Compound & Theory & Energy change from the start [eV] \\
\hline
Si: silicon with 2 C and 1 H added, and 2 Si removed, in charge state +1, structure b93ee3 & PBEsol & -0.26 \\